Task: estimate the transition-state theory on r2SCAN+rVV10 result for MoOF4 adsorbed on clean TiN(100) (A = 1.16 nm² per cell) (remark: not checked against measurements).
Answer: Arrhenius E_des for intact molecular desorption at 250 °C 5.18 eV, log10 of the prefactor of molecular desorption in s⁻¹ at 250 °C 18.0, log10 k_des (k_des in s⁻¹) for desorption of the intact molecule at 150 °C -43.7, log10 k_des (k_des in s⁻¹) for desorption of the intact molecule at 250 °C -31.9, log10 k_des (k_des in s⁻¹) for desorption of the intact molecule at 350 °C -23.9 and log10 k_des (k_des in s⁻¹) for desorption of the intact molecule at 450 °C -18.1

Q: What does r2SCAN+rVV10 give for Mg-Ta co-doped wurtzite AlN with 33.3% Mg and 16.7% Ta on the cation sites (fully relaxed, single Al₂₄Mg₁₆Ta₈N₄₈ SQS)?
A: The ECN of N is 3.8 and the average length of bonds to N is 1.949 angstrom.

Q: What does r2SCAN give for an O atom (bonded to 1 Ga and 2 Zn; 3.93 Å from the defect) at an O vacancy holding two H (charge +2; as one H on metal and a hydroxyl; the missing O was bonded to 2 In and 1 Ga; nearest metals Ga at 1.9 Å, In at 2.0 Å, In at 2.3 Å, Ga at 3.3 Å and Zn at 3.6 Å) in amorphous InGaZnO₄ quenched at 3 K/ps (remark: such values missed their lab check; a learned potential made the glass)?
A: The ¹⁷O QCC (C_Q) is 5.05 MHz and the quadrupolar asymmetry parameter ηQ is 0.48.

Task: estimate the harmonic transition-state theory on RPBE//rev-vdW-DF2 result for the elementary step CHC(O)CHCCHC* + * → CCHCCHCO* + CH* on Ru(0001).
Answer: log10 of the rate constant of the forward reaction in s⁻¹ at 200 °C 12.9, log10 of the rate constant of the forward reaction in s⁻¹ at 300 °C 13.0, log10 of the rate constant of the forward reaction in s⁻¹ at 400 °C 13.1 and log10 of the backward rate constant in site⁻¹ s⁻¹ at 300 °C and unit coverages 5.1

Task: estimate the B3LYP-D4/C-PCM result for the second transition state in the aqueous cleavage of the Si-H bond of SiH-H on an edge of a ten-atom cage cut from silicon and capped with H, as on a (100) face (a cluster model of silicon) by HF (3 further explicit waters, etchant at 1 mol/L, associative path; at this point: Si-H breaks and H transfer).
Answer: interatomic distance r(Si-H) for the bond to the departing group 1.758 angstrom and imaginary-mode frequency νi (magnitude) 864 cm-1

Task: estimate the PBEsol on HSE06 geometries result for a pair made of magnesium replacing silicon and boron replacing silicon in α-quartz silicon(IV) oxide (P3₂21) (charge 0, spin 1/2, about C1 symmetry, nucleus: Si with 4 O at 1.59 to 1.72 Å, 2.43 Å from the atom with the most spin) (remark: the isotropic part lacks core polarization).
Answer: Si-29 contact hyperfine constant 12.6 MHz and A_dip(²⁹Si) (A∥ = A_iso + 2A_dip) -0.63 MHz

Task: estimate the r2SCAN result for rhodium on a lattice site in α-germanium (spin state with total moment 1 μB for defect charge 0 and 0 μB for defect charge -1) (remark: this method missed its lab check).
Answer: (0/-) CTL above the VBM 0.42 eV and (0/-) CTL below the CBM 0.02 eV

Task: estimate the r2SCAN result for ruthenium replacing carbon in 4H-carborundum (neutral defect on a quasi-cubic C site of the 4H lattice).
Answer: distance of the ruthenium atom from its nominal lattice position 0.08 angstrom

Task: estimate the harmonic transition-state theory on rev-vdW-DF2 result for the splitting of adsorbed Ta(NH₂)F into adsorbed Ta(NH₂) and one fluorine adatom on the nitrogen-terminated (101̄1) plane of epsilon-phase TaN (remark: this method missed its lab check on barriers).
Answer: log10 of the rate constant of the forward reaction in s⁻¹ at 200 °C 1.2, log10 of the rate constant of the forward reaction in s⁻¹ at 300 °C 3.2, log10 of the rate constant of the forward reaction in s⁻¹ at 400 °C 4.5 and log10 of the backward rate constant in site⁻¹ s⁻¹ at 300 °C and unit coverages 6.7

Task: estimate the HSE06 result for wurtzite Ga₀.₇₅Sc₀.₂₅N doped with 16.7% Gd on the cation sites (fully relaxed, single Ga₂₈Sc₁₂Gd₈N₄₈ SQS) (remark: not checked against measurements).
Answer: thickness-extensional coupling factor squared, k_t² 13.6 %

Q: What does r2SCAN give for bromine on a lattice site in diamond cubic elemental silicon (q = +1) (remark: rough, as its electronic state depends on the k-points)?
A: The on-site spring constant k_min of bromine in the most compliant direction is 1.6 eV/Å², the on-site IFC of Br (intermediate axis) is 1.6 eV/Å² and the on-site force constant of Br along the stiffest direction is 2.1 eV/Å².

Task: estimate the HSE06 result for Cl-doped amorphous In-Zn-O (one Cl_O, In:Zn = 1:3) (O site whose first shell was Zn (1.95, 1.98, 2.01 Å) and In (2.22 Å), electron chemical potential at the CBM, atomic chemical potentials set by ½Cl₂ and ½O₂) (remark: a learned potential made the glass; not checked against measurements; one site in one model).
Answer: defect formation energy E^f[X^q] for q = +1 1.91 eV and defect formation energy E^f[X^q] for q = -1 4.94 eV

Q: What does a collision-limit estimate on CCSD(T)//PBE0-D3(BJ) give for the gas-phase reaction SnF4(OMe2) → SnF4 + Me2O (remark: not checked against measurements)?
A: The log10(k∞,max/s⁻¹) at 200 °C is 7.8, the log10(k∞,max/s⁻¹) at 300 °C is 9.5 and the log10(k∞,max/s⁻¹) at 400 °C is 10.7.

Task: estimate the r2SCAN+rVV10 result for single K atom on freestanding pristine monolayer HfSe₂ in the 1T phase (remark: this method missed its lab check).
Answer: adsorption energy at the most stable site, relative to the isolated atom (positive = bound) 2.67 eV and formation energy at the most stable site, referenced to bulk K -1.74 eV

Q: What does r2SCAN+rVV10 with HSE06 band edges give for iridium replacing molybdenum in 2H-molybdenum(IV) sulfide?
A: The highest stable charge state is 1 e and the lowest stable charge state is -1 e.

Q: What does r2SCAN give for aluminium oxide (Al₂O₃) (R3̄c) (corundum crystal structure, unconfined compression parallel to [0001], other σij = 0)?
A: The interatomic distance of the most elongated Al-O neighbor pair at 10% strain in compression is 1.837 angstrom, the interatomic distance of the most elongated Al-O neighbor pair at 12% strain in compression is 1.836 angstrom, the interatomic distance of the most elongated Al-O neighbor pair at 14% strain in compression is 1.836 angstrom, the interatomic distance of the most elongated Al-O neighbor pair at 16% strain in compression is 1.837 angstrom, the interatomic distance of the most elongated Al-O neighbor pair at 18% strain in compression is 1.839 angstrom and the interatomic distance of the most elongated Al-O neighbor pair at 20% strain in compression is 1.842 angstrom.